Pt<sub>4</sub>S<sub>4</sub>Se<sub>6</sub>Ti [P3m1], neutral native Ti interstitial, 45-atom supercell, elemental reference states by SCAN+rVV10 (remark: doubtful: it includes the strain energy of another functional's geometry) -> formation energy -1.41 eV
Cs4AuCuAs2 [C2/m], neutral Cu-on-Au antisite, 32-atom cell, from the pure elements by OFR2 (remark: doubtful: it includes the strain energy of another functional's geometry) -> formation energy 0.76 eV
Ti3NbPt12 [P4/mmm], neutral Pt-on-Ti antisite (site 1 of 2), 32-atom cell, from the pure elements by MACE-MPA-0 (machine-learned potential) -> formation energy 2.92 eV
SrPdRhGe2 [P4/nmm], neutral N interstitial, 30-atom cell, from the pure elements by rev-vdW-DF2 (remark: doubtful: it includes the strain energy of another functional's geometry) -> formation energy 0.74 eV
Y8Ru [P-62m], neutral B interstitial, 27-atom cell, Y-rich by SCAN+rVV10 (remark: doubtful: it includes the strain energy of another functional's geometry) -> formation energy 0.14 eV
BaCaMgAu2 [I-4m2], neutral Au vacancy, 25-atom cell, from the pure elements by HSE (remark: doubtful: it includes the strain energy of another functional's geometry) -> formation energy 1.56 eV
BrClZr, neutral Br-on-Cl antisite defect in a sheet, 36-atom supercell, elemental reference states by r²SCAN -> formation energy 0.42 eV
Bi<sub>3</sub>La<sub>7</sub>N<sub>2</sub> [I4/mmm], neutral vacant La site (site 3 of 3), 24-atom supercell, elemental reference states by r²SCAN -> formation energy 1.25 eV
CsLiMnTe<sub>2</sub> [I-4m2], neutral native Li interstitial, 45-atom supercell, elemental reference states by PET-OMat-S (machine-learned potential) (remark: not the ground state) -> formation energy -0.14 eV
Ag12Zn3Al [P4/mmm], neutral C interstitial, 32-atom cell, from the pure elements by r²SCAN+D4 -> formation energy 3.21 eV
Co<sub>2</sub>ZnZr<sub>3</sub> [P4/mmm], neutral Co-on-Zr antisite defect (next to 8 Co and 6 Zr), 24-atom supercell, elemental reference states by GGA-PBEsol -> formation energy 1.50 eV
Ta2Nb2VN5 [P-6m2], neutral N interstitial, 40-atom cell, from the pure elements by GGA-PBEsol -> formation energy 3.92 eV
C<sub>6</sub>Hf<sub>2</sub>NbTa<sub>3</sub> [P-1], neutral native C interstitial, 24-atom supercell, elemental reference states by PET-MAD-S 1.6 (machine-learned potential) -> formation energy 4.68 eV
BaGa [R-3m], neutral interstitial O, in the barium-rich limit, using a cell of 28 atoms by MACE-MPA-0+D3(BJ) (machine-learned potential) -> formation energy -4.60 eV
Bi<sub>2</sub>OSr<sub>4</sub> [P2<sub>1</sub>/m], neutral native Bi interstitial, 28-atom supercell, elemental reference states by r²SCAN -> formation energy 0.69 eV
Cu<sub>14</sub>GaIn [P4/mmm], neutral In-on-Cu antisite defect (site 1 of 5), 32-atom supercell, elemental reference states by r²SCAN -> formation energy 0.19 eV
MgHgZn4Te6 [Cm], neutral Cu interstitial, 36-atom cell, from the pure elements by r²SCAN-L (remark: doubtful: it includes the strain energy of another functional's geometry) -> formation energy 1.74 eV
TaNb5As2P4 [P1], neutral P vacancy (site 3 of 4), 48-atom cell, from the pure elements by HSE (remark: doubtful: it includes the strain energy of another functional's geometry) -> formation energy 4.67 eV
Al<sub>2</sub>Ca<sub>3</sub>Ga<sub>4</sub> [C2/m], neutral vacant Ga site (4-fold site), 27-atom supercell, elemental reference states by DFT-LDA (remark: doubtful: it includes the strain energy of another functional's geometry) -> formation energy 1.60 eV
BaLaPd<sub>2</sub>Sb<sub>2</sub> [P-3m1], neutral Ba-on-La antisite defect, 24-atom supercell, elemental reference states by HSE (remark: doubtful: it includes the strain energy of another functional's geometry) -> formation energy 1.37 eV
MoNi<sub>2</sub>Pt [I4/mmm], neutral vacant Ni site, 32-atom supercell, elemental reference states by GGA-PBEsol -> formation energy 1.87 eV
Hf2Ta2NbC5 [I4/mmm], neutral Ta vacancy, 50-atom cell, from the pure elements by HSE (remark: doubtful: it includes the strain energy of another functional's geometry) -> formation energy 5.12 eV
LaN<sub>4</sub>Ta<sub>2</sub> [Cmcm], neutral vacant N site (next to 2 Ta), 42-atom supercell, elemental reference states by GGA-PBEsol -> formation energy 2.74 eV
Mo<sub>2</sub>Te<sub>8</sub>VW [P3m1], neutral vacant Te site (site 4 of 8), 36-atom supercell, elemental reference states by MACE-MPA-0 (machine-learned potential) (remark: doubtful: it includes the strain energy of another functional's geometry) -> formation energy 1.98 eV